Computed values

The reaction O-H* + Hf(NMe2)4 → O-Hf(NMe2)3* + HNMe2 (Hf(NMe2)4 = tetrakis(dimethylamido)hafnium) at a full inhibitor layer of acetic acid (bound by AcOH + OH* → C2H3O2* + H2O; 3.4 per nm²) on a-SiO₂ (4.1 OH/nm²) (supercell area 1.45 nm², p_gas = 10 Pa) was studied in transition-state theory on rev-vdW-DF2//r2SCAN+rVV10 (remark: not checked against measurements; from a constrained structure, not a true saddle; one patch of a glass that a learned potential made; the slab has a lower form; with estimated vibrations), where its log10 of the net rate per site in s⁻¹, ignoring competing reactions (150 °C) equals -10.1, its log10 of the net rate per site in s⁻¹, ignoring competing reactions (250 °C) equals -9.2 and its log10 of the net rate per site in s⁻¹, ignoring competing reactions (350 °C) equals -8.5.